NbCo2Pt (P4/mmm), neutral Nb-on-Pt antisite, 32-atom cell, from the pure elements | BEEF-vdW (remark: doubtful: it includes the strain energy of another functional's geometry) | formation energy 1.82 eV
Cu2CoBr4(101) slab (I-42m), t_film = 4.9 Å | r2SCAN+rVV10 | largest spin moment on one atom 2.475 μB
CaMg5Ag2 (Immm), (100) surface, 5.4 Å film | PBEsol (remark: doubtful) | density of states within about 0.2 eV of the Fermi level 0.497 states/eV per atom
Cr2O3 (Immm) | PBEsol+U (remark: not the ground state) | largest spin moment on one atom 2.914 μB; vs observed: Cr2O3 (corundum, R-3c): ordered moment = 2.8 μB (for Cr, neutron diffraction)
SrBi2O4 (C2/m), potassium replacing strontium, substitution level 1/4 | r2SCAN+D3(BJ)-ATM | net spin moment of the cell 1 μB | largest spin moment on one atom 0.306 μB
In2GaAlP4 (Pc), neutral indium on the aluminum site, cell size N_atoms = 32 | r²SCAN | mean outward shift of the defect site's first shell of neighbours 0.140 Å | largest shift of a host atom 0.150 Å
TiCo2Al2 (R3m), Mn substituting for Co (next to 6 Al and 6 Co), 1 in 14 | PET-OMat-S (machine-learned potential) | substitution energy 0.18 eV
MnZnGa2 (P4/mmm), mercury replacing zinc, substitution level 1/8 | r2SCAN+rVV10 | density of states within about 0.4 eV of the Fermi level 0.246 states/eV per atom | net spin moment of the cell 0.000 μB | largest spin moment on one atom 3.720 μB
CdZn4Se2Te3(010) slab (Cm), t_film = 8.5 Å | optB88-vdW (remark: doubtful: it includes the strain energy of another functional's geometry) | surface energy 0.40 J/m²
TaNbWMo3(100) slab (P21/m), t_film = 13.5 Å | r²SCAN | mean distance to the nearest neighbour 2.713 Å | distance between the film's outermost nuclei 11.35 Å | shortest distance between two atoms 2.674 Å
TiCo2Si, (110) film, around 8 angstroms thick, outermost cobalt swapped out for rhodium | HSEsol (remark: doubtful) | density of states within about 0.2 eV of the Fermi level 0.265 states/eV per atom | largest spin moment on one atom 1.514 μB
SnSi3CGe3 (Pmm2), neutral Ge-on-Sn antisite, 32-atom cell | r²SCAN | mean outward shift of the defect site's first shell of neighbours -0.135 Å | largest shift of a host atom 0.136 Å
Zr3N2(100) slab (Immm), t_film = 9.8 Å | HSE06 | calculated band gap 0.00 eV
YBiO3 (C2/c), germanium replacing bismuth, substitution level 1/8 | r2SCAN+rVV10 | net spin moment of the cell 1 μB | largest spin moment on one atom 0.143 μB
TaNbSn(100) slab (I4mm), t_film = 12.3 Å | HSEsol | work function 3.96 eV
TiNbGe2Si2 (C2) | r²SCAN | shortest distance between two atoms 2.552 Å
SrNiSi (P4/nmm), neutral Sr vacancy, 24-atom cell, from the pure elements | rMS-RPBEl (remark: doubtful: it includes the strain energy of another functional's geometry) | formation energy 2.41 eV
Sn, (110) film, film thickness ~8 Å | HSE06 | density of states within about 0.2 eV of the Fermi level 0.447 states/eV per atom
Ba3FeBi2O9 (P-3m1), neutral oxygen monovacancy (next to 2 Bi), cell size N_atoms = 30 | r²SCAN | mean outward shift of the defect site's first shell of neighbours -0.164 Å | largest shift of a host atom 0.371 Å
Rb3RhH6 (Fm-3m), Sr substituting for Rb (6-fold site), 1 in 12 | LDA (remark: doubtful: it includes the strain energy of another functional's geometry) | substitution energy 0.68 eV
Rb2PtTe2 (C2/m), iron replacing platinum, substitution level 1/7 | r²SCAN | lattice constant a 9.123 Å | lattice constant b 10.76 Å | lattice constant c 4.015 Å
Y6Ru5Ag(001) slab (Immm), t_film = 14.3 Å | PBEsol | work function 3.68 eV
Nb2AuC (R3m), (11-20) surface, 7.8 Å film | BLYP (remark: doubtful: it includes the strain energy of another functional's geometry) | surface energy 1.81 J/m²
InAlAsSb(100) slab (Pmmn), t_film = 7.5 Å | HSE06 | calculated band gap 0.00 eV